- Ag2HfO3 in R3c: HSE06 calculated energy gap 2.59 eV
- AlSi3C3 in P63/mcm: r2SCAN mean atomic volume 11.1 Å^3/atom